Formula	Symmetry	System	Functional	Remark	ΔE$_f$ [eV]
Ni$_4$GeSi	P4mm	neutral vacancy on the Si sublattice, 24-atom cell, from the pure elements	rSCAN	doubtful: it includes the strain energy of another functional's geometry	3.2